First-principles data

When CrIrCl6 [C2] is calculated with r2SCAN+U+rVV10, the magnetization M is 0.38 Bohr magnetons per atom.
When Ca2ScRuO6 [P2_1/c] is calculated with r2SCAN, the magnetization M is 0.00 Bohr magnetons per atom.
We ran r2SCAN on beta-protactinium trihydride [Pm-3n] and found that its magnetization M is 0.41 Bohr magnetons per atom.
We ran r2SCAN on GdVO4 [I41/amd] and found that its magnetization M is 0.00 Bohr magnetons per atom.